Compound; Symmetry; System; Functional; Remark; Result
alpha-Al2O3; R-3c, No. 167; Zn on the Al site complexed with H in an interstitial position, overall spin moment 2 μB when the defect charge is +2, 1 μB when it is +1; HSE06; "it has rearranged away from the named sites; from an extrapolated curve; such values missed their lab check"; E_rel (q = +2, from the q = +1 geometry) 1.33 eV
4H-CSi; -; N on the C site complexed with O on the C site, at two h-type C lattice sites, spin moment 0 μB in the +3 charge state and 1 μB in the +2 charge state; HSE06; "the pair isn't bound at some charges; such values missed their lab check"; "E_rel (q = +3, from the q = +2 geometry) 1.14 eV; HR factor, q = +3, starting at the q = +2 geometry 22; effective phonon energy at charge +3, +3/+2 configuration coordinate 49 meV; E_rel (q = +2, from the q = +3 geometry) 0.46 eV; HR factor, q = +2, starting at the q = +3 geometry 9.0; effective phonon energy at charge +2, +3/+2 configuration coordinate 45 meV"
diamond cubic Si; Fd-3m; Pt on Si's site next to interstitial C, net spin 0 μB at charge 0 and 1 μB at charge -1, in a metastable form at charge 0; r2SCAN; "the same atoms are lower as another defect; a lower electronic state was found; such values missed their lab check"; "E_rel (q = 0, from the q = -1 geometry) 0.25 eV; HR factor, q = 0, starting at the q = -1 geometry 13; effective phonon energy at charge 0, 0/-1 configuration coordinate 20 meV; E_rel (q = -1, from the q = 0 geometry) 0.22 eV; HR factor, q = -1, starting at the q = 0 geometry 10; effective phonon energy at charge -1, 0/-1 configuration coordinate 21 meV"
bixbyite In2O3; -; indium–oxygen divacancy, at the In site with 6 O neighbors (average distance 2.19 Å), spin moment 1 μB in the 0 charge state and 0 μB in the -1 charge state; DD-r²SCAN; "one charge is never the lowest (negative U); such values missed their lab check"; "E_rel (q = 0, from the q = -1 geometry) 1.15 eV; HR factor, q = 0, starting at the q = -1 geometry 38; effective phonon energy at charge 0, 0/-1 configuration coordinate 26 meV; E_rel (q = -1, from the q = 0 geometry) 1.25 eV; HR factor, q = -1, starting at the q = 0 geometry 37; effective phonon energy at charge -1, 0/-1 configuration coordinate 30 meV"
cubic MgO; Fm-3m, No. 225; interstitial O, overall spin moment 0 μB when the defect charge is 0, 1 μB when it is -1; HISS; "a lower electronic state was found; one charge is never the lowest (negative U); from an extrapolated curve; such values missed their lab check"; "E_rel (q = -1, from the q = 0 geometry) 4.53 eV; HR factor, q = -1, starting at the q = 0 geometry 58"
alpha-Ge; -; Si-vacancy complex, overall spin moment 2 μB when the defect charge is -2, 1 μB when it is -3; HSE06; "the spin is unsure; the pair isn't bound at some charges; depends on the cell's size; such values missed their lab check"; "E_rel (q = -2, from the q = -3 geometry) 0.06 eV; HR factor, q = -2, starting at the q = -3 geometry 5.7; effective phonon energy at charge -2, -2/-3 configuration coordinate 10 meV; E_rel (q = -3, from the q = -2 geometry) 0.08 eV; HR factor, q = -3, starting at the q = -2 geometry 7.0; effective phonon energy at charge -3, -2/-3 configuration coordinate 11 meV"
HfSiO4; I41/amd; Sc on Hf's site, net spin 2 μB at charge +1 and 1 μB at charge 0; HISS; "the same atoms are lower as another defect; from an extrapolated curve; such values missed their lab check"; "E_rel (q = +1, from the q = 0 geometry) 1.36 eV; HR factor, q = +1, starting at the q = 0 geometry 33"
wurtzite OZn; -; Na on the Zn site complexed with a vacant O site, overall spin moment 0 μB when the defect charge is +1, 1 μB when it is 0; DD-r²SCAN; "one charge is never the lowest (negative U); such values missed their lab check"; "E_rel (q = +1, from the q = 0 geometry) 1.30 eV; HR factor, q = +1, starting at the q = 0 geometry 78; effective phonon energy at charge +1, +1/0 configuration coordinate 14 meV; effective phonon energy at charge 0, +1/0 configuration coordinate 15 meV; spectral width of the emission at T = 0 K (h⁺ capture, initial q = 0) 0.42 eV"
baddeleyite-type HfO2; -; S on the O site complexed with a vacant O site, at O sites with 3 Hf neighbors (average 2.08 Å) and 3 Hf neighbors (average 2.08 Å), spin moment 0 μB in the +2 charge state and 1 μB in the +1 charge state, with the +1 charge state in a metastable structure; DD-r²SCAN; "it has rearranged away from the named sites; such values missed their lab check"; "E_rel (q = +2, from the q = +1 geometry) 1.24 eV; HR factor, q = +2, starting at the q = +1 geometry 48; effective phonon energy at charge +2, +2/+1 configuration coordinate 21 meV; E_rel (q = +1, from the q = +2 geometry) 1.04 eV; HR factor, q = +1, starting at the q = +2 geometry 40; effective phonon energy at charge +1, +2/+1 configuration coordinate 21 meV"
anatase TiO2; I41/amd; Ni on Ti's site, net spin 1 μB at charge -1 and 2 μB at charge -2; r2SCAN; such values missed their lab check; "E_rel (q = -1, from the q = -2 geometry) 0.97 eV; HR factor, q = -1, starting at the q = -2 geometry 16; effective phonon energy at charge -1, -1/-2 configuration coordinate 53 meV; E_rel (q = -2, from the q = -1 geometry) 0.99 eV; HR factor, q = -2, starting at the q = -1 geometry 21; effective phonon energy at charge -2, -1/-2 configuration coordinate 41 meV"
zinc-blende ZnS; F-43m; Ag on Zn's site, net spin 2 μB at charge +1 and 1 μB at charge 0; DD-r²SCAN; "from an extrapolated curve; such values missed their lab check"; "E_rel (q = +1, from the q = 0 geometry) 0.17 eV; HR factor, q = +1, starting at the q = 0 geometry 8.1"
sinoite (N2OSi2); -; C on the N site, overall spin moment 0 μB when the defect charge is +1, 1 μB when it is 0; HISS; such values missed their lab check; "E_rel (q = +1, from the q = 0 geometry) 0.85 eV; HR factor, q = +1, starting at the q = 0 geometry 12; effective phonon energy at charge +1, +1/0 configuration coordinate 59 meV; E_rel (q = 0, from the q = +1 geometry) 0.94 eV; HR factor, q = 0, starting at the q = +1 geometry 13; effective phonon energy at charge 0, +1/0 configuration coordinate 64 meV"
wurtzite AlN; P63mc; Hf on Al's site next to a vacancy of N, net spin 2 μB at charge 0 and 1 μB at charge -1; HSE06; such values missed their lab check; "E_rel (q = 0, from the q = -1 geometry) 0.70 eV; HR factor, q = 0, starting at the q = -1 geometry 12; effective phonon energy at charge 0, 0/-1 configuration coordinate 51 meV; E_rel (q = -1, from the q = 0 geometry) 0.68 eV; HR factor, q = -1, starting at the q = 0 geometry 11; effective phonon energy at charge -1, 0/-1 configuration coordinate 51 meV"
monoclinic Ga2O3; -; P on the O site, O site in a shell of 3 Ga, mean radius 1.87 Å, charge states +2 and +1 with net moments of 1 μB and 0 μB respectively, the +2 state being metastable; r2SCAN; "one charge is never the lowest (negative U); from an extrapolated curve; such values missed their lab check"; "E_rel (q = +2, from the q = +1 geometry) 0.81 eV; HR factor, q = +2, starting at the q = +1 geometry 21"
alpha-GaN; -; S on the N site complexed with H in an interstitial position, overall spin moment 0 μB when the defect charge is +2, 1 μB when it is +1; r2SCAN; "one charge is never the lowest (negative U); the pair isn't bound at some charges; from an extrapolated curve; such values missed their lab check"; "E_rel (q = +1, from the q = +2 geometry) 0.79 eV; HR factor, q = +1, starting at the q = +2 geometry 23"
2H-MoS2; P63/mmc, No. 194; F on the S site, overall spin moment 0 μB when the defect charge is +1, 1 μB when it is 0; r2SCAN; such values missed their lab check; "E_rel (q = +1, from the q = 0 geometry) 0.35 eV; HR factor, q = +1, starting at the q = 0 geometry 11; effective phonon energy at charge +1, +1/0 configuration coordinate 32 meV; E_rel (q = 0, from the q = +1 geometry) 0.26 eV; HR factor, q = 0, starting at the q = +1 geometry 12; effective phonon energy at charge 0, +1/0 configuration coordinate 21 meV"
cubic Y2O3; Ia-3; Si on Y's site, on the Y site with 6 O neighbours at a mean 2.28 Å, net spin 0 μB at charge +1 and 1 μB at charge 0; DD-r²SCAN; "one charge is never the lowest (negative U); such values missed their lab check"; "E_rel (q = +1, from the q = 0 geometry) 1.22 eV; HR factor, q = +1, starting at the q = 0 geometry 32; effective phonon energy at charge +1, +1/0 configuration coordinate 34 meV; E_rel (q = 0, from the q = +1 geometry) 1.08 eV; HR factor, q = 0, starting at the q = +1 geometry 28; effective phonon energy at charge 0, +1/0 configuration coordinate 33 meV"
tetragonal O3SrTi; I4/mcm, No. 140; Ni on the Ti site, overall spin moment 0 μB when the defect charge is 0, 1 μB when it is -1; HSE06; "one charge is never the lowest (negative U); depends on the cell's size; may include a distortion of the host itself; such values missed their lab check"; "E_rel (q = 0, from the q = -1 geometry) 1.13 eV; HR factor, q = 0, starting at the q = -1 geometry 25; effective phonon energy at charge 0, 0/-1 configuration coordinate 39 meV; E_rel (q = -1, from the q = 0 geometry) 1.26 eV; HR factor, q = -1, starting at the q = 0 geometry 25; effective phonon energy at charge -1, 0/-1 configuration coordinate 44 meV"
HfO4Zr; Pc, No. 7; Y on the Zr site complexed with H in an interstitial position, overall spin moment 0 μB when the defect charge is 0, 1 μB when it is -1; r2SCAN; "one charge is never the lowest (negative U); one charge would lose its carrier to a band; from an extrapolated curve; such values missed their lab check"; "E_rel (q = -1, from the q = 0 geometry) 1.01 eV; HR factor, q = -1, starting at the q = 0 geometry 22"
rutile GeO2; P42/mnm; Mo on Ge's site, net spin 1 μB at charge +1 and 2 μB at charge 0; DD-r²SCAN; such values missed their lab check; "E_rel (q = +1, from the q = 0 geometry) 0.89 eV; HR factor, q = +1, starting at the q = 0 geometry 11; effective phonon energy at charge +1, +1/0 configuration coordinate 80 meV; E_rel (q = 0, from the q = +1 geometry) 0.90 eV; HR factor, q = 0, starting at the q = +1 geometry 11; effective phonon energy at charge 0, +1/0 configuration coordinate 80 meV"
α-quartz O2Si; -; C on the Si site complexed with H in an interstitial position, μ_tot(q = +1) = 0 μB, μ_tot(q = 0) = 1 μB, q = +1 in a metastable atomic configuration; HISS; "it has rearranged away from the named sites; one charge is never the lowest (negative U); such values missed their lab check"; "E_rel (q = +1, from the q = 0 geometry) 2.88 eV; E_rel (q = 0, from the q = +1 geometry) 2.14 eV"
zinc-blende GeSi; F-43m; Nb on Ge's site; DD-RSH-CAM; "a charge may not be stable; unreliable, as a larger cell changes the relaxation energy greatly"; lattice reorganization energy λ (e⁻ capture, initial q = 0) 0.16 eV
zinc-blende InP; F-43m, No. 216; Ru on the In site, overall spin moment 0 μB when the defect charge is +1, 1 μB when it is 0; HSE06; such values missed their lab check; "E_rel (q = +1, from the q = 0 geometry) 0.19 eV; HR factor, q = +1, starting at the q = 0 geometry 12; effective phonon energy at charge +1, +1/0 configuration coordinate 15 meV; E_rel (q = 0, from the q = +1 geometry) 0.20 eV; HR factor, q = 0, starting at the q = +1 geometry 12; effective phonon energy at charge 0, +1/0 configuration coordinate 15 meV"
m-O2Zr; -; Sn on the Zr site, overall spin moment 0 μB when the defect charge is 0, 1 μB when it is -1; DD-r²SCAN; "one charge is never the lowest (negative U); from an extrapolated curve; such values missed their lab check"; "E_rel (q = -1, from the q = 0 geometry) 0.93 eV; HR factor, q = -1, starting at the q = 0 geometry 19"